| Compound | Case | Theory | Remark | Zr 3d5/2 XPS binding energy referred to the vacuum level of the surface before adsorption and calibrated to a single measured peak [eV] |
|---|---|---|---|---|
| hydroxylated (-111) face of monoclinic-phase ZrO<sub>2</sub> bearing 4.5 bridging OH groups per square nanometer | surface Zr atom (bonded to 6 O, and to Cl of the adsorbate; 1.6 Å below the adsorbate-free surface's top heavy atom; one of 2 alike) beside intact adsorbed HfCl4, coverage 0.75 per nm² | HSE06 ΔSCF on r2SCAN+rVV10 geometries | its lab check passed, but had no case like this; its calibration, in a metal, may not carry over; a bond of the surface opens; less sure for a transition metal in a compound | 186.26 |